Q: What does HSE06+D3 give for LiH$_{3}$O$_{2}$ (space group C2/m, no. 12)?
A: The shortest O–X distance (X in the first shell) is 0.966 Å and the longest O–neighbour distance in the first coordination sphere is 1.003 Å.

Task: estimate the r2SCAN result for moganite (SiO$_{2}$).
Answer: shortest O–X distance (X in the first shell) 1.611 Å and longest O–neighbour distance in the first coordination sphere 1.622 Å

Q: What does r²SCAN+D3(BJ) give for C$_{5}$FeO$_{5}$ (space group C2/c, no. 15) (at 6 GPa) (remark: doubtful)?
A: The shortest O–X distance (X in the first shell) is 1.137 Å.

Q: What does r2SCAN give for Ti$_{4}$Pb$_{2}$O$_{9}$F$_{2}$ (space group C2/m, no. 12)?
A: The shortest O–X distance (X in the first shell) is 1.773 Å and the longest O–neighbour distance in the first coordination sphere is 2.073 Å.

Task: estimate the r2SCAN result for WCuO$_{3}$F$_{2}$ (space group P2$_{1}$/m, no. 11).
Answer: shortest O–X distance (X in the first shell) 1.762 Å and longest O–neighbour distance in the first coordination sphere 1.905 Å

Q: What does HSE06+D3 give for C$_{18}$H$_{16}$O$_{4}$S$_{2}$ (space group P2$_{1}$/c, no. 14)?
A: The shortest O–X distance (X in the first shell) is 1.351 Å and the longest O–neighbour distance in the first coordination sphere is 1.418 Å.

Q: What does r2SCAN give for Ti3VO8 (space group C222) (-1.5% biaxial strain in the (100) plane) (remark: doubtful: the cells may be in different spin or electronic states, so their differences needn't come from the stated change)?
A: The shortest O–X distance (X in the first shell) is 1.910 Å.

Task: estimate the HSE06+D3 result for C$_{2}$H$_{12}$N$_{12}$O$_{4}$ (space group C2/c, no. 15).
Answer: shortest O–X distance (X in the first shell) 0.984 Å and longest O–neighbour distance in the first coordination sphere 1.001 Å

Task: estimate the HSE06 result for GeO$_{2}$ (space group C2/m, no. 12).
Answer: shortest O–X distance (X in the first shell) 1.717 Å and longest O–neighbour distance in the first coordination sphere 1.746 Å

Q: What does HSE06+D3 give for C$_{5}$H$_{5}$NO$_{3}$S (space group P2$_{1}$/c, no. 14)?
A: The shortest O–X distance (X in the first shell) is 1.438 Å and the longest O–neighbour distance in the first coordination sphere is 1.453 Å.

Task: estimate the HSE06 result for Pb3MoO6 (space group C2/m).
Answer: shortest O–X distance (X in the first shell) 1.849 Å and longest O–neighbour distance in the first coordination sphere 1.957 Å